Simulation summary

* Ir_4 cluster on low-cristobalite SiO₂(101) with 4.9 single silanol groups per square nanometre, lowest form found, unreacted with the surface: HSE06+D3(BJ)//r2SCAN+rVV10 (remark: the same calculation in r2SCAN+rVV10 missed its lab check; rests on an intact structure that is metastable against reacting with the surface) Eb = (E_slab + n E_atom − E_cluster/slab)/n 3.40 eV, energy to split into supported clusters of 2 and 2 atoms 3.53 eV
* Mo_2 on single-layer MoTe₂, lowest form found, unreacted with the surface: HSE06+D3(BJ)//r2SCAN+rVV10 (remark: the same calculation in r2SCAN+rVV10 missed its lab check; rests on an intact structure that is metastable against reacting with the surface) Eb = (E_slab + n E_atom − E_cluster/slab)/n 2.16 eV